DFT results

orthorhombic LiBiS2 (Pnma); G0W0 with spin-orbit coupling; calculated energy band gap 2.22 eV
K5Na2Ca2Te3 (P-3m1), spin-orbit: if heavy; the Boltzmann equation for a metal (on r2SCAN's electron-phonon coupling, with PBEsol's spin-orbit correction); r2SCAN electron-phonon resistivity at 300 K, SOC-corrected where applicable 12.98 μΩ-cm; phonon-limited resistivity along the most conductive direction at 300 K 8.67 μΩ-cm; ratio of the largest to the smallest principal resistivity 258.29; electron MFP at 300 K (r²SCAN, incl. SOC correction if any) 29.8 nm; Drude relaxation time at 300 K (r2SCAN, with any spin-orbit correction) 51.9 fs; r2SCAN resistivity of a square wire of width 8 nm at 300 K, including any spin-orbit correction 29.7 μΩ-cm